DFT results

| Compound | System | Theory | Remark | Solute segregation energy from its most stable site in bulk Ir to the most favourable segregation site (negative for exothermic segregation) [eV] |
|---|---|---|---|---|
| F at the Σ3 (112)[1-10] symmetric tilt grain boundary in fcc Ir | 1.38 solute atoms per nm² | DFT-r2SCAN | this method missed its lab check | -1.45 |